{"compound": "SrPtSb2", "space_group": "Cmcm", "method": "Meep, on r2SCAN+rVV10", "wire-grid polarizer extinction ratio at 365 nm [dB]": 23.0, "transmittance of the wire-grid polariser at a wavelength of 365 nm [%]": 65}
{"compound": "orthorhombic O8 Ru3 Ti1", "space_group": "No. 71", "method": "Meep, on r2SCAN", "wire-grid polarizer extinction ratio at 365 nm [dB]": 15.9, "transmittance of the wire-grid polariser at a wavelength of 365 nm [%]": 69}
{"compound": "orthorhombic La2CoO4", "method": "Meep, on r2SCAN+U with the gap of HSE06", "wire-grid polarizer extinction ratio at 365 nm [dB]": 0.2, "transmittance of the wire-grid polariser at a wavelength of 365 nm [%]": 96}
{"compound": "full-Heusler Co2TiSn", "method": "Meep, on r2SCAN+rVV10", "wire-grid polarizer extinction ratio at 365 nm [dB]": 38.3, "transmittance of the wire-grid polariser at a wavelength of 365 nm [%]": 65}
{"compound": "tetragonal Mo2 O6 V1", "space_group": "No. 136", "method": "Meep, on r2SCAN+U+rVV10", "wire-grid polarizer extinction ratio at 365 nm [dB]": 5.6, "transmittance of the wire-grid polariser at a wavelength of 365 nm [%]": 84}
{"compound": "HoFe2Si2", "space_group": "I4/mmm", "method": "Meep, on r2SCAN", "wire-grid polarizer extinction ratio at 365 nm [dB]": 27.0, "transmittance of the wire-grid polariser at a wavelength of 365 nm [%]": 65}
{"compound": "Zr3Zn3C", "space_group": "Fd-3m", "method": "Meep, on r2SCAN", "wire-grid polarizer extinction ratio at 365 nm [dB]": 29.6, "transmittance of the wire-grid polariser at a wavelength of 365 nm [%]": 65}
{"compound": "tetragonal Ag1 Ba1 Ga6", "space_group": "No. 123", "method": "Meep, on r2SCAN", "wire-grid polarizer extinction ratio at 365 nm [dB]": 31.9, "transmittance of the wire-grid polariser at a wavelength of 365 nm [%]": 71}
{"compound": "tetragonal Ca2 Ge2 In1", "space_group": "No. 127", "method": "Meep, on r2SCAN", "wire-grid polarizer extinction ratio at 365 nm [dB]": 27.4, "transmittance of the wire-grid polariser at a wavelength of 365 nm [%]": 66}
{"compound": "half-Heusler MgPdSb", "space_group": "No. 216", "method": "Meep, on r2SCAN", "wire-grid polarizer extinction ratio at 365 nm [dB]": 37.7, "transmittance of the wire-grid polariser at a wavelength of 365 nm [%]": 62}
{"compound": "monoclinic Ba2 O11 Pr1 V3", "space_group": "No. 14", "method": "Meep, on r2SCAN+U with the gap of HSE06", "wire-grid polarizer extinction ratio at 365 nm [dB]": 0.0, "transmittance of the wire-grid polariser at a wavelength of 365 nm [%]": 96}
{"compound": "orthorhombic Ni3 Sc3 Zn1", "space_group": "No. 63", "method": "Meep, on r2SCAN", "wire-grid polarizer extinction ratio at 365 nm [dB]": 26.9, "transmittance of the wire-grid polariser at a wavelength of 365 nm [%]": 66}
{"compound": "rhombohedral Sc3 Si1 Te2", "space_group": "No. 166", "method": "Meep, on r2SCAN", "wire-grid polarizer extinction ratio at 365 nm [dB]": 22.3, "transmittance of the wire-grid polariser at a wavelength of 365 nm [%]": 67}
{"compound": "triclinic Cu1 Gd3 O6", "space_group": "No. 2", "method": "Meep, on r2SCAN+U with the gap of HSE06", "wire-grid polarizer extinction ratio at 365 nm [dB]": 9.6, "transmittance of the wire-grid polariser at a wavelength of 365 nm [%]": 76}
{"compound": "orthorhombic Mg1 O3 V1", "space_group": "No. 63", "method": "Meep, on r2SCAN+U with the gap of HSE06", "wire-grid polarizer extinction ratio at 365 nm [dB]": 0.0, "transmittance of the wire-grid polariser at a wavelength of 365 nm [%]": 96}
{"compound": "rhombohedral Al4 Co2 Mn1", "space_group": "No. 166", "method": "Meep, on r2SCAN", "wire-grid polarizer extinction ratio at 365 nm [dB]": 28.3, "transmittance of the wire-grid polariser at a wavelength of 365 nm [%]": 65}
{"compound": "monoclinic Fe3 Ni4 Zr2", "space_group": "No. 12", "method": "Meep, on r2SCAN", "wire-grid polarizer extinction ratio at 365 nm [dB]": 33.7, "transmittance of the wire-grid polariser at a wavelength of 365 nm [%]": 67}
{"compound": "L12 Fe3Pt", "space_group": "Pm-3m", "method": "Meep, on r2SCAN", "wire-grid polarizer extinction ratio at 365 nm [dB]": 30.9, "transmittance of the wire-grid polariser at a wavelength of 365 nm [%]": 68}
{"compound": "orthorhombic Gd1 Na1 O4 Ti1", "space_group": "No. 57", "method": "Meep, on r2SCAN+U with the gap of HSE06", "wire-grid polarizer extinction ratio at 365 nm [dB]": 0.0, "transmittance of the wire-grid polariser at a wavelength of 365 nm [%]": 96}
{"compound": "orthorhombic Hf1 N4 Y3", "space_group": "No. 65", "method": "Meep, on r2SCAN", "wire-grid polarizer extinction ratio at 365 nm [dB]": 12.0, "transmittance of the wire-grid polariser at a wavelength of 365 nm [%]": 75}
{"compound": "cubic Dy2 Ir3 Y2", "space_group": "No. 199", "method": "Meep, on r2SCAN", "wire-grid polarizer extinction ratio at 365 nm [dB]": 31.9, "transmittance of the wire-grid polariser at a wavelength of 365 nm [%]": 68}
{"compound": "tetragonal N1 Ta2 Zr1", "space_group": "No. 129", "method": "Meep, on r2SCAN", "wire-grid polarizer extinction ratio at 365 nm [dB]": 22.0, "transmittance of the wire-grid polariser at a wavelength of 365 nm [%]": 65}
{"compound": "Ni3P", "space_group": "I-4", "method": "Meep, on r2SCAN", "wire-grid polarizer extinction ratio at 365 nm [dB]": 24.5, "transmittance of the wire-grid polariser at a wavelength of 365 nm [%]": 65}
{"compound": "triclinic Mn1 O7 Te1 V2", "space_group": "No. 2", "system": "gap: own, wavelength: 365, period: 100, width: 30, height: 150", "method": "Meep, on r2SCAN", "wire-grid polarizer extinction ratio at 365 nm [dB]": 4.9, "transmittance of the wire-grid polariser at a wavelength of 365 nm [%]": 83}